amorphous InGaZnO4 of low density (5.53 g/cm³), O atom (bonded to 1 Ga and 2 Zn; to 1 In, 1 Ga and 2 Zn without the defect; 3.33 Å from the defect) at interstitial H (charge -1; as H on metal; nearest metals In at 1.7 Å, Zn at 2.7 Å, In at 2.7 Å, Zn at 3.9 Å and Ga at 3.9 Å) by LAK on r²SCAN geometries (remark: such values missed their lab check; a learned potential made the glass; usually not the lowest form at this charge; includes a lasting rearrangement of the glass) => nuclear quadrupole coupling constant C_Q of ¹⁷O 2.58 MHz